Simulation summary

formula  symmetry  functional  p-type doping limit above the valence-band top [eV]  n-type doping limit below the conduction-band bottom [eV]
Zn4Se3S  P-43m  the study of doping limits (r2SCAN, against HSE06's band edges)  -0.43  -0.096